Computed values

At the PET-OMAD-S (machine-learned potential) level, BaPdCdGa (R3m, no. 160) (uniaxial strain ε = -1% along [0001]) shows a minimum optical phonon frequency ω$_{min}$ at the Γ point (imaginary modes negative) of 62.68 cm⁻¹.
At the rVV10 level, InSiTe$_3$ (P-31m, no. 162) (uniaxial strain ε = -0.8% along [1-100]) shows a minimum optical phonon frequency ω$_{min}$ at the Γ point (imaginary modes negative) of 26.36 cm⁻¹.
According to r2SCAN, Ba$_2$HfS$_2$Se$_2$ (I4/mmm, no. 139) has a minimum optical phonon frequency ω$_{min}$ at the Γ point (imaginary modes negative) of 59.85 cm⁻¹.
According to PBEsol, Cd4SeTe3 (P-4m2) has a minimum optical phonon frequency ω$_{min}$ at the Γ point (imaginary modes negative) of 31.74 cm⁻¹, a mean κ$_{lat}$ (T = 300 K) of 4.582 W/mK, a κ$_{ph}$(300 K) perpendicular to the c axis of 4.679 W/mK, a phonon thermal conductivity along the c-axis at 300 K of 4.388 W/mK and a κ$_l$,avg (300 K, no isotope scattering) of 4.651 W/mK.